First-principles data

formula	space group	system	theory	remark	result
fluorinated monoclinic HfO2(-111), with 18.3 F per nm²	-	O atom (bonded to C, and to Hf of the surface) of intact adsorbed W(CO)6, coverage 0.76 per nm²	PBEsol ΔSCF on r2SCAN+rVV10 geometries	its lab check passed, but had no case like this; the surface is metastable, as it has a lower form; a bond of the surface opens	O 1s core-level binding energy (CLBE, from the surface's pre-adsorption vacuum level, aligned to one measured peak) 539.66 eV; oxygen 1s core-electron binding energy shift (ΔCEBE) from the same level in the substrate 1.83 eV
parallel bilayer MgCl₂/SnS₂ with MgCl₂ uppermost, stacking halfway between AbC AbC and AbC BcA (sites lettered from the bottom, anions in capitals)	-	site letters run upward, cations lowercase and anions uppercase, layers constrained to equal in-plane lattice constants	DFT (LDA)	not checked against measurements	relative energy with respect to AbC AbC stacking 11.24 meV per unit cell; perpendicular distance between facing atomic planes of neighbouring layers 3.100 Å; electrostatic potential jump from the vacuum below to the vacuum above 107.6 mV
reaction Ni(iPr-dad)2(g) → Ni(s) + 2 CH3CHCH2(g) + 2 CH3CN(g) + 2 C2H4(g) + 2 HCN(g) + 2 H2(g)	-	iPr-dad: 1,4-diisopropyl-1,4-diazabutadiene	rev-vdW-DF2	this method missed its lab check, putting depositions too far uphill	reaction energy without zero-point or thermal corrections 7.85 eV; reaction Gibbs energy at 200 °C with all gaseous species at partial pressures of 1 bar -0.34 eV; reaction Gibbs energy at 300 °C with all gaseous species at partial pressures of 1 bar -1.82 eV; reaction Gibbs energy at 400 °C with all gaseous species at partial pressures of 1 bar -3.30 eV
otherwise clean InN(112̄0) surface	-	reaction NH3(g) + CH3* → NH2* + CH4(g) (exchange with a surface group; the molecule's H atom bonds to the surface group's C atom, and the rest of the molecule stays on the surface) at a surface In atom, neighbouring N capped by H, 1.40 nm² simulation cell	r2SCAN+rVV10	-	Bader charge of the reacting In atom at the transition state 1.56 e; Bader charge of the reacting C atom at the transition state -0.44 e; Bader charge of the reacting N atom at the transition state -1.20 e; Bader charge of the reacting H atom at the transition state 0.35 e
OSG (SiCOH) with a Si-CH₂-Si to Si-O-Si ratio of 1:3 (Si₃₂C₁₆O₄₈H₃₂ cell)	-	reaction Si-C + H2S → Si-SH + H-C of one molecule with one Si-C bond, single typical site: bond length 1.84 Å, Si under attack with 3 O and 1 C neighbors, departing C with 2 H and 2 Si neighbors and angles to the bond of 110°, 110° and 110°	r2SCAN+rVV10	this method missed its lab check on reaction energies; the glass is a bond-switching model	ΔE_rxn (vs. free molecule + empty glass, negative = favourable) 0.72 eV
Al2O3 on Al0.25Ga0.75N(0001)	-	N atom (bonded to 2 Al at 1.89 to 1.90 Å and 2 Ga at 1.96 to 1.97 Å; 3.2 Å from the defect's centre; 4.1 Å into the Al0.25Ga0.75N from the interface at the Ga face (0001) of Al0.25Ga0.75N) at an N vacancy (charge 0; spin moment 1 μB; 4.0 Å into the Al0.25Ga0.75N from the interface at the Ga face (0001) of Al0.25Ga0.75N) in a stack	r2SCAN ΔSCF on HSE06 geometries	atoms' shifts narrowly missed their lab check; one small model of the interface; the glass has partly ordered; the mean of any spin-split line	N 1s binding energy shift with respect to the same atom without the defect -0.21 eV
aqueous-phase deprotonation reaction [Y(C₅H₇O₂)(H₂O)₆]²⁺ → [Y(C₅H₇O₂)(OH)(H₂O)₅]⁺ + H⁺	-	ligand, in any protonation state: acetylacetonate	r2SCAN-D4/SMD//B3LYP-D4 with no outer waters and a literature proton hydration energy	the same calculation in ωB97M-V/SMD missed its lab check; the method's mean absolute error on like measurements is 4.0 log units	acid dissociation exponent at 25 °C 9.8
ordered Hf₀.₅Zr₀.₅O₂	No. 7	antimony incorporated on the hafnium sublattice, total magnetization (μB): 1 for q = 0, 0 for q = -1	HSE06 + one-dimensional multiphonon theory	one charge is never the lowest (negative U); such values missed their lab check badly, and real capture can be far faster	direct multiphonon electron capture cross-section at 300 K, charge state 0 5.7e-21 cm²; direct multiphonon electron capture cross-section at 150 K, charge state 0 1.5e-21 cm²; direct multiphonon electron capture cross-section at 450 K, charge state 0 2.8e-20 cm²; electron trapping coefficient at 300 K via direct multiphonon emission, trap charge state 0 prior to capture 4.9e-14 cm³/s; Eσ for electron capture near 300 K, initial charge state q = 0 0.09 eV
hexagonal La₂O₃	-	fluorine incorporated on the oxygen sublattice complexed with silicon incorporated on the lanthanum sublattice, charge 0, at a 4-fold site of O, C1 but nearly Cs symmetry, local vibrational mode: the highest of 2	HSE06 at r2SCAN's lattice	its lab check passed, but had no case like this	harmonic wavenumber 682 1/cm
dissociation of adsorbed Al(CH₃)₃ into adsorbed Al(CH₃)₂ and CH₃ on the Al/Ir-terminated IrAl(110) surface already bearing 7.8 CH₃ per nm²	-	periodic surface cell of 1.02 square nanometres	harmonic transition-state theory on RPBE//rev-vdW-DF2	the surface itself rearranges; the layer rearranges into a higher form than its reference, and a lower one may exist; getting through the layer probably has a higher barrier; no saddle was found on the path	log10 γ (reaction probability per gas-phase collision with the surface, no blocking by the layer, 300 °C) -36.5
reaction Al(N(CH3)2)(Me-amd)* → Al(N(CH3)2)* + Me-amd* on Al-terminated Ni2Al3(10-11)	-	Me-amd: N,N'-dimethylacetamidinate	r2SCAN+rVV10//rev-vdW-DF2	this method puts whole depositions too far uphill	ΔE_rxn (species adsorbed separately) -0.27 eV
4H-SiC	P63mc	Au on Si's site, 4H polytype, charge -2, spin 1/2, on the hexagonal site of Si, about Cs symmetry, nucleus: C with 4 Si at 1.87 to 1.90 Å, 4.76 Å from the atom with the most spin, mean of 2 alike	r2SCAN on HSE06 geometries	-	∫(ρ↑ − ρ↓) dV over the atom's Voronoi cell 0.046 electrons
Si–Si bond rupture by HF in an aqueous medium for silicon modeled as Si(OH)₃-Si(OH)₃	-	associative attack at 1 molar etchant, with 3 more water molecules included explicitly	ωB97M-V/SMD//B3LYP-D4	this method missed its lab check	E_elec(PC) rel. to isolated reactants -210.9 kJ mol⁻¹
indium gallium oxide (amorphous, 2 In per 1 Ga)	-	O atom (bonded to 2 In and 1 Ga; 3.53 Å from the defect) at interstitial H (charge -1; as a hydroxyl; nearest metals In at 2.4 Å, Ga at 2.4 Å, In at 2.6 Å, In at 2.6 Å and In at 3.1 Å)	DFT (r2SCAN)	such values missed their lab check; a learned potential made the glass; metals trap two of the electrons, and in HSE06 such forms are almost never as stable as charge +1; includes a lasting rearrangement of the glass	¹⁷O quadrupolar coupling constant C_Q 5.66 MHz; quadrupolar asymmetry parameter ηQ 0.40
H_O in a-InSiO (In:Si = 5:1)	-	-	DFT (r2SCAN)	a learned potential made the glass; not checked against measurements	standard deviation over sites of the reaction energy per H for filling the vacancy from H₂ gas, charge state 0 empty and +1 filled, Fermi level at the CBM 0.52 eV; standard deviation over sites of the reaction energy per H for filling the vacancy from H₂ gas, charge state +2 empty and +1 filled, Fermi level at the CBM 0.60 eV
reaction H2O2* → 2 OH* on Rh(111) precovered with 1.9 (MeCp) per nm²	-	periodic surface cell of 1.57 square nanometres	r2SCAN+rVV10//rev-vdW-DF2	the same calculation in rev-vdW-DF2 missed its lab check on clean surfaces' barriers; the slab's lower magnetic state isn't used	reaction barrier measured from the adsorbed reactant 0.12 eV; Ea,rev (from separately adsorbed products) 3.20 eV
the reaction CH3CCHC(CH2)O* → CH2CCHC(CH2)O* + H* on Al/Cu-terminated η2-CuAl(001) (axes b < c < a)	-	-	r2SCAN+rVV10//rev-vdW-DF2	not checked against measurements	ΔE_rxn (species adsorbed separately) 0.44 eV
monoclinic ZrO₂ of space group P21/c doped with V at a 3.12% cation-site fraction and N at a 1.56% anion-site fraction	-	relaxed lattice parameters and positions (zero stress), one Zr₃₁VO₆₃N SQS, no configurational averaging	hybrid DFT (HSE06)	not checked against measurements	mean optical dielectric constant 4.58
W(110) with 10.6 × 10¹⁴ F atoms/cm² adsorbed onto its 0.5 ML (2×1) phase of threefold-hollow O	-	in-plane supercell area: 1.13 nm2	r2SCAN+rVV10	a rebuilt layer, which a real surface needn't reach	mean net atomic charge (Bader) of added F with 1 W neighbors -0.59 e; d(F-W), mean for added F bonded to 1 W 1.845 Å
BH₃(a) → BH₂(a) + H(a) on the Ir(111) surface with a preadsorbed boron density of 21.3 atoms/nm²	-	periodic surface cell of 1.03 square nanometres	r2SCAN+rVV10//rev-vdW-DF2	the same calculation in rev-vdW-DF2 missed its lab check on clean surfaces' barriers; the surface itself rearranges; the layer rearranges into a higher form than its reference, and a lower one may exist; the search may have missed a lower arrangement of the layer	reaction barrier measured from the adsorbed reactant 0.34 eV; Ea,rev (from separately adsorbed products) 1.18 eV; apparent activation barrier, referenced to the gas-phase reactant -2.21 eV
ZnTe (F-43m) with Cl on 3.12% of the Te sites (5.6×10²⁰ cm⁻³)	-	periodic array of neutral dopants, at the undoped r2SCAN+rVV10 lattice, no spin-orbit coupling	HSE06 on r2SCAN geometries	not checked against measurements; its carriers are neither clearly free nor bound	VBM shift upon doping, with host-core alignment -0.075 eV; valence-band-edge spectral weight after doping 95 %; chlorine character of the valence band edge 0.4 %
pristine (1̄11) facet of m-ZrO₂	-	O atom (in C3H7O; bonded to C, and to Zr of the surface) of reacted Ti(OiPr)4 (split into C9H21O3Ti (on O and Zr) and C3H7O (on Zr)), surface concentration Γ = 0.56 nm⁻²	r2SCAN on r2SCAN+rVV10 geometries	other products may be lower	Bader atomic charge q(O) in the electronic ground state -1.23 e; Bader charge on core-ionised O, counting the hole's positive charge -0.73 e; increase in the adsorbate's Bader electron population with the core hole (an overestimate of the charge transfer) 0.25
Al₂Pt	No. 225	vacancy-mediated migration of tantalum, on the Al sublattice, in a pair with one Al vacancy	RPBE on r2SCAN geometries	not checked against measurements; activation energies built on it missed their lab check	barrier to long-range 3D migration 1.32 eV; maximum saddle-point energy of the dopant-moving jumps, with the lowest dopant–vacancy pair as zero 1.32 eV
Si(100)-(2×1), with one OH and one H on each dimer, and every OH on the same side of the row	-	C atom (in a molecule with no bond to the surface; bonded to 3 H and C; one of 3 alike) of intact adsorbed NEt3, coverage 0.85 per nm²	r2SCAN ΔSCF on r2SCAN+rVV10 geometries	not checked against measurements; the surface is metastable, as it has a lower form	core-level C 1s binding-energy shift (relative to C bonded to 3 H and C in gaseous NEt3) -0.65 eV; initial-state part of the C 1s shift (relative to C bonded to 3 H and C in gaseous NEt3) 0.51 eV; final-state (screening) part of the C 1s shift (relative to C bonded to 3 H and C in gaseous NEt3) -1.16 eV
indium zinc oxide (amorphous, 2 In per 1 Zn)	-	O atom (bonded to 2 In and 2 Zn; 3.91 Å from the defect) at interstitial H (charge +1; as a hydroxyl; nearest metals In at 2.6 Å, In at 2.7 Å, In at 3.0 Å, In at 3.1 Å and In at 3.1 Å)	HSE06 on r2SCAN geometries	such values missed their lab check; a learned potential made the glass; includes a lasting rearrangement of the glass	¹⁷O quadrupolar coupling constant C_Q -3.26 MHz
TiSi	Pnma	interstitial Zn	DFT (r2SCAN)	not checked against measurements	solution energy of Zn relative to bulk Zn 3.77 eV
silicon vacancy near the interface of HfO₂/SiO₂ on Si₀.₅Ge₀.₅(001) coherently strained to Si	-	depth 7.4 Å into Si₀.₅Ge₀.₅ from interface 1 (top Si₀.₅Ge₀.₅(001)/SiO₂ interface), bonded to 4 Si	hybrid DFT (HSE06)	one site in one model; one charge is only metastable; the defect moves or rebonds away from this site; a nearby site is lower; a lower state of another sort isn't counted; its rebonding leaves an atom further out short of a bond; not converged with the cell's size; this method missed its lab check; includes rebonding	ET,vert(-1→-2) − EV(Si₀.₅Ge₀.₅) 0.54 eV; 1D configuration coordinate offset ΔQ, charge states -1/-2 27.5 amu^½ Å
ZrSiO4	I41/amd	Ru migration by the interstitial mechanism, path: the lowest for long-range travel, charge +1	DFT (r2SCAN)	a change of spin could lower the barrier; a rival form or path lies close; the supercell may bias an open shell's anisotropy; not checked against measurements	minimum eigenvalue of ΔPij = Pij(saddle) − ⟨Pij(ground state)⟩, averaged over orientations, P being the elastic dipole tensor (positive for expansion) -2.2 eV; middle eigenvalue of ΔP = P_saddle − ⟨P_ground state⟩, with ⟨ ⟩ the average over orientations (positive for lattice expansion) 4.6 eV; max. principal value of the migration dipole tensor, transition state minus orientational average of the ground state (> 0 for expansion) 5.5 eV
homogeneous gas reaction in which RhH(CO)₃ oxidatively adds CH₃CH₂I to afford RhH(C₂H₅)I(CO)₃	-	-	ωB97X-D3(BJ)	-	Hirshfeld charge of Rh in the first reactant 0.07 e; second reactant's reacting C–I bond length 2.13 Å; Mayer's bond order for the reacting carbon-iodine bond in the second-listed reactant 1.03; Hirshfeld partial charge on C at the reaction site of the second reactant -0.08 e
clean Ge(100)-p(2×2) surface with asymmetric dimers	-	Cl atom (in Cl3Zr; bonded to Zr; one of 2 alike) of the adsorbed product of the step ZrCl4 → ZrCl3* + Cl*, surface concentration Γ = 0.78 nm⁻²	r2SCAN on r2SCAN+rVV10 geometries	the product may have lower forms	Bader atomic charge q(Cl) in the electronic ground state -0.59 e; Bader charge on core-ionised Cl, counting the hole's positive charge 0.08 e; increase in the adsorbate's Bader electron population with the core hole (an overestimate of the charge transfer) 0.48; range of initial-state Cl 2p3/2 core-level shifts among like atoms (max − min) 0.34 eV
amorphous mixed oxide of indium, gallium and zinc in the atomic proportions 4:1:1	-	O atom (of a hydroxyl; neighbours In at 2.16 Å (which has 6 O), In at 2.32 Å (6 O), In at 2.48 Å (6 O); H at 0.983 Å; 0.98 Å from the defect) at interstitial H (charge -1; as a hydroxyl; nearest metals In at 2.5 Å, In at 2.5 Å, Zn at 2.5 Å, In at 2.8 Å and In at 3.0 Å)	r2SCAN ΔSCF	a learned potential made the glass; metals trap two of the electrons, and in HSE06 such forms are almost never as stable as charge +1; includes a lasting rearrangement of the glass; without the cell's charged background, about 0.2 eV higher per unit of positive charge	O 1s BE shift vs. mean O BE of the defect-free film 1.11 eV
HfC	No. 225	Sb in solid solution, element-rich limits at μi = μi(pure element) or where a vacancy formation energy reaches zero, other compounds neglected	PBEsol on r2SCAN geometries	the same calculation in r2SCAN missed its lab check; this route is in doubt	Q (V_Hf mechanism, equilibrium, Hf-rich, from the most stable site) 12.61 eV; activation energy for Hf-vacancy-mediated diffusion at equilibrium under C-rich conditions, referenced to the most stable site 10.22 eV